Computed values

* SiGeO4 (C2221): HSE06 hybrid DFT E_mix (ref. SiO2 and GeO2, both P212121) 10.45 meV/atom
* TaSi2C3 (I-4m2), (100) surface, 4.8 Å film: r2SCAN meta-GGA calculated Eg 0.00 eV
* (1 0 0) F4 La2 S2 Sr1 surface (#139), t_film = 4.0 Å: HSE06 hybrid DFT ionization potential (IP) 6.21 eV
* SnGeSSe (Pmmn), (100) surface, 6.0 Å film: DFT-LDA (remark: doubtful) work function Φ 4.37 eV
* Ca1 Ni2 Zn3 (#191), Fe_Ni center, 1/12 substitution: r2SCAN meta-GGA substitutional energy 1.12 eV
* Ag3 Ni2 O6 Pt1 (#12): r2SCAN meta-GGA mean density of states in a window of roughly ±0.4 eV centred on EF 0.328 states/eV per atom, degree of spin polarisation around EF 89.42 %, max. atomic spin moment ms 1.374 μB
* (1 1 0) Hf4 Pd1 surface (#139), t_film = 6.8 Å: r2SCAN meta-GGA work function Φ 3.95 eV
* PtTeSe4 (P-1), sheet, 1 layer: TM (remark: doubtful) hole effective mass mh* harmonically averaged over directions 1.040 m0
* (0 0 1) Mo1 V6 W5 surface (#71), t_film = 6.4 Å: r2SCAN meta-GGA surface energy per unit area 3.24 J m⁻²
* Ag1 Al2 Au2 La1 (#164), C_i^× center, 24-atom supercell, referenced to the pure elements: HSE06 hybrid DFT (remark: doubtful: it includes the strain energy of another functional's geometry) defect formation enthalpy ΔHf 1.68 eV
* (11-20) Ba4 Cu1 Pd1 Zn2 surface (#187), t_film = 11.2 Å: vdW-DF3-opt1 (remark: doubtful: it includes the strain energy of another functional's geometry) surface energy per unit area 0.58 J m⁻²
* Hf1 Pt3 S8 (#12), Al_Pt center (site 2 of 2), 1/9 substitution: r2SCAN meta-GGA (remark: doubtful: it includes the strain energy of another functional's geometry) substitutional energy -1.27 eV
* HfZr4Ag (P4/mmm), neutral Hf vacancy, 24-atom cell, from the pure elements: MACE-MPA-0 (machine-learned potential) defect formation enthalpy ΔHf 2.10 eV
* Fr2NaAsBr6 (Fm-3m), neutral Na vacancy, 40-atom cell, from the pure elements: HSE06 hybrid DFT (remark: doubtful: it includes the strain energy of another functional's geometry) defect formation enthalpy ΔHf 3.79 eV
* ordered GeS0.25Te0.75 (#8): HSE06 hybrid DFT unit-cell parameter a 23.91 angstrom, lattice constant b 8.107 angstrom, unit cell dimension c 4.368 angstrom
* (1 0 0) Ag1 Fr1 S1 surface (#63), t_film = 10.7 Å: DFT (PBEsol) CBM depth below vacuum 2.56 eV